formula  symmetry  system  functional  remark  result
InNbN2  P63/mmc  -  r2SCAN  -  net magnetic moment μ 0.00 μB/atom
tetragonal FIPbSSr  #129  -  HSE06 with spin-orbit coupling  -  ΔEg (smallest vertical gap minus band gap, HSE06 with SOC) 0.00 eV
monoclinic AgAs₁₅Ga₁₅I  #8  no spin  r²SCANh  -  theoretical density 5.36 g cm⁻³
YAlO3  Pnma  -  DD-r²SCANH with spin-orbit coupling  -  theoretical energy band gap 8.63 eV
hexagonal CsGaSb₄Ti₃  #191  -  r²SCAN+rVV10  -  K0 31 GPa
tetragonal AgAu₁₁Cu₁₀Ni₂(001) surface  #123  slab: large  RPBE  -  O adsorption energy (RPBE) 2.67 eV; energy of adsorption of OOH (GGA-RPBE) 4.49 eV; RPBE adsorption energy of O relative to that of OOH -1.82 eV
hexagonal Hf₃N  #182  -  r2SCAN  -  theoretical density 13.13 g cm⁻³; energy relative to competing phases -17 meV per atom; atomisation energy per atom 7.02 eV atom⁻¹; Fermi-level density of states 0.24 per eV per atom
orthorhombic Be₂H₃NTe₂  #36  -  r²SCAN+rVV10  -  average volume per atom 14.9 Å3/atom
hexagonal CuNi₇Si₄  #189  -  r2SCAN  -  theoretical density 7.49 g cm⁻³; atomisation energy per atom 5.07 eV atom⁻¹; Fermi-level density of states 0.302 per eV per atom
rhombohedral Al₂GdLaO₆  #155  -  r2SCAN  the magnetic order is undecided  net magnetic moment μ 0.70 μB/atom
orthorhombic Ba₂Fe₂GeO₇  #19  -  r²SCAN+U  -  average volume per atom 16.4 Å3/atom
CsNb19Sb5Te4  P4mm  -  r²SCAN+rVV10  -  K0 42 GPa
CsLaCdTe3  Cmcm  -  r2SCAN  -  E_form -1.39 eV atom⁻¹
tetragonal Pt₃Te  #139  -  r²SCAN+D4  -  average volume per atom 19.3 Å3/atom
rhombohedral Cd₅Cl₁₀H₂MnO₂  #166  -  HSE06+D3  -  theoretical energy band gap 1.98 eV
rhombohedral BC₂N  #160  -  r²SCAN+rVV10  -  theoretical minimum direct band gap 6.29 eV
triclinic BBi₄FGe₅O₁₇  #1  -  PBEsol  -  net magnetic moment μ 0.00 μB/atom
trigonal F₆LiV  #163  -  r²SCAN+U+rVV10  -  K0 18 GPa
monoclinic AlFr₆Sb₃  #11  -  r²SCAN+rVV10  -  K0 15 GPa
YScGe2  Amm2  -  r²SCAN+rVV10  -  average energy of a set of vacancies 1.82 eV
orthorhombic BCuLi₂S₅Sn(510) surface  #20  -  r2SCAN  -  surface energy σ 0.42 J m-2
cubic ReSiTi₂  #225  -  r2SCAN  -  average volume per atom 14.6 Å3/atom
hexagonal Hf₂ReV₃  #194  -  r2SCAN  -  K0 188 GPa
tetragonal BaNaO₆SnTa  #129  ion: Cu, by: interstitial, directions: 1  a learned potential (on structures that it relaxed and DFT didn't)  -  Em (Cu_i, lowest-barrier path, MLIP) 3.52 eV
Pb2Sc5Hf2N6  P63/mmc  -  r²SCAN+rVV10  -  E_form -1.76 eV atom⁻¹
monoclinic BiNaO₄Ti(100) surface  #14  against: CdTe  r²SCAN+rVV10  -  semi-local DFT ionization potential (IP) 5.25 eV; CBM depth below vacuum (semi-local functional) 2.17 eV
tetragonal Ge₇O₁₆Zr  #82  -  HSE06  -  E_form -1.88 eV atom⁻¹
trigonal Mn₂O₆Sn  #162  -  r²SCAN+rVV10  -  net magnetic moment μ 0.00 μB/atom
monoclinic LiN₃Zr₂  #12  -  a learned potential, on a structure that the potential relaxed and DFT didn't  -  V_MLIP (MLIP-relaxed geometry, not DFT-relaxed) 11.59 Å3/atom; formation energy from a machine-learning potential on its own relaxed structure without DFT relaxation -1.574 eV atom⁻¹; energy relative to competing phases from a machine-learning potential, on a geometry optimized with the potential but not with DFT 39 meV per atom
trigonal Nb₂S₆Ti(0001) surface  #156  -  r²SCAN+rVV10  -  surface energy σ 0.19 J m-2
trigonal AuPtTe₆Ti  #149  -  r²SCAN+D4  -  net magnetic moment μ 0.00 μB/atom
orthorhombic BaIn₄O₇  #63  -  HSE06  -  theoretical energy band gap 2.31 eV